compound  case  theory  remark  harmonic vibrational wavenumber ν̃ [cm⁻¹]
amorphous SiO₂ with 4.1 OH/nm²  band of the N-C stretch of CH3 bonded to N (mixed with the N-C stretch of CH2 bonded to C and N; the higher in wavenumber of 2 such; one mode per cell) at the reacting site before the step (O)2Hf(NEtMe)2* + H2O → (O)2Hf(NEtMe)(OH)* + HNEtMe (earlier: Hf(NEtMe)4 binds at O-H and loses NEtMe as HNEtMe, then the grafted group loses NEtMe as HNEtMe to another O-H), 1.5 nm² per periodic cell  PBEsol  such values missed their lab check in r2SCAN+rVV10; one small patch, and a learned potential made the glass  1163